Simulation summary

PBEsol predicts that V_Pd^{0} in PdS (P-3m1, trigonal) (36-atom simulation cell, +2% equibiaxial strain parallel to (0001)) has an average DOS within approximately ±0.4 eV of the Fermi level of 0.602 states/eV per atom.
r2SCAN gives Li9SiGe2 (Immm) an average DOS within approximately ±0.4 eV of the Fermi level of 0.319 states/eV per atom and an enthalpy of mixing ΔH_mix from the Fm-3m end members Li3Ge and Li3Si of -0.061 meV per atom.
r2SCAN gives P_S in Yb2MnS4 (I41/amd, tetragonal) (1 of 16 replaced) (remark: 4f moments left out) an average DOS within approximately ±0.4 eV of the Fermi level of 0.131 states/eV per atom, a spin polarization P close to the Fermi level of 95.13 %, a net magnetic moment of the simulation cell (spin only) of 19 μB and a maximum site-projected spin moment of 4.353 μB.
r2SCAN gives Al3InSbTe3 (Immm) an average DOS within approximately ±0.4 eV of the Fermi level of 0.322 states/eV per atom and an enthalpy of mixing ΔH_mix from the I4/mmm end members In4SbTe3 and Al4SbTe3 of 19.85 meV per atom.
LDA predicts that V_Mg^{0} (10-fold site) in Mg6AuBi2 (P-62m, hexagonal) (calculated in a cell of 27 atoms) has an average DOS within approximately ±0.4 eV of the Fermi level of 0.359 states/eV per atom.
HSE12 gives V_Ge^{0} in ZrCuGaGe (P4/nmm, tetragonal) (calculated in a cell of 32 atoms) an average DOS within approximately ±0.4 eV of the Fermi level of 0.406 states/eV per atom.
r2SCAN gives Sn_i^{0} in Sr3Zn2Sn2 (Immm, orthorhombic) (calculated in a cell of 35 atoms) an average DOS within approximately ±0.4 eV of the Fermi level of 0.414 states/eV per atom.
LDA gives HfZr2PtTe8 (P3m1) an average DOS within approximately ±0.4 eV of the Fermi level of 0.326 states/eV per atom.
HSE06 gives Ir substituting for Pd in Pd2In3 (P-3m1) (1 in 12) an average DOS within approximately ±0.4 eV of the Fermi level of 0.273 states/eV per atom.
HISS predicts that As_Ge in SnCoGe (F-43m, cubic) (1 of 8 replaced) has an average DOS within approximately ±0.4 eV of the Fermi level of 0.324 states/eV per atom.
HSE06 predicts that Bi_As^{0} in HgBiAs (P3m1, trigonal) (calculated in a cell of 27 atoms) has an average DOS within approximately ±0.4 eV of the Fermi level of 0.208 states/eV per atom.
OFR2 gives Hf2V3W4 (Immm, orthorhombic) an average DOS within approximately ±0.4 eV of the Fermi level of 1.011 states/eV per atom.
MVS predicts that Mn_Ti in Sr2Ti2As2OF2 (I4/mmm, tetragonal) (25% Mn-doped) has an average DOS within approximately ±0.4 eV of the Fermi level of 0.247 states/eV per atom, a spin polarization P close to the Fermi level of -18.74 %, a net magnetic moment of the simulation cell (spin only) of 4.59 μB and a maximum site-projected spin moment of 3.988 μB.
SG4 predicts that Ti2W4CN5 (P3m1) has an average DOS within approximately ±0.4 eV of the Fermi level of 0.434 states/eV per atom.
r2SCAN gives As_S (next to 1 Hf and 2 Ti) in HfTi2SnS8 (C2/m, monoclinic) (1 of 32 replaced) an average DOS within approximately ±0.4 eV of the Fermi level of 0.214 states/eV per atom.
HSE06 gives Sb_Ge in BaAuGe (P213, cubic) (1 of 8 replaced) an average DOS within approximately ±0.4 eV of the Fermi level of 0.382 states/eV per atom.